Simulation summary

| Crystal | Case | Method | Monoclinic angle [degrees] | Volume per cation site [Å³] |
|---|---|---|---|---|
| (Mg, Mo) co-doped monoclinic HfO₂ (P21/c) with 6.25% Mg and 6.25% Mo on the cation sites | stress-free, Hf₂₈Mg₂Mo₂O₆₄ SQS supercell, one configuration | r2SCAN+rVV10 | 99.1 | 33.89 |